| Compound | Space group | System | Theory | Remark | Result | measured |
|---|---|---|---|---|---|---|
| AgAsO3 | #148 | (10-11) surface, 12.4 Å film | HISS | - | theoretical minimum direct band gap 3.396 eV | - |
| BaCa2Mg2In2 | #166 | - | AM05 | doubtful: it includes the strain energy of another functional's geometry | heat of formation -0.30 eV/atom | - |
| CdAs2 | #92 | - | r2SCAN+D3(BJ)-ATM+SOC | doubtful: it includes the strain energy of another functional's geometry | heat of formation -0.12 eV/atom | CdAs2 (tetragonal, I4122): formation enthalpy -17.5 kJ/mol (298 K) |
| Cd2HgO3 | R-3m | - | vdW-DF2 | - | heat of formation -1.07 eV/atom | - |
| MgScRh4 | #216 | H_i^0 center, 24-atom cell, from the pure elements | GGA-PBEsol | - | formation energy 0.01 eV | - |
| AuCoS2 | R-3m | - | PBEsol+DMFT | - | long-time d-shell moment in the paramagnet (maximum over sites) 0.000 μ_B; maximum short-time (τ = 0) d-shell moment 1.264 μ_B | - |
| CaY3Si8 | #115 | - | HSE | - | near-Fermi-level density of states (DOS, window half-width ≈ 0.4 eV) 0.281 states/eV per atom | - |
| IrCo2NiGa4 | #166 | - | GGA-PBEsol | - | magnetization M 0.17 μB per atom | - |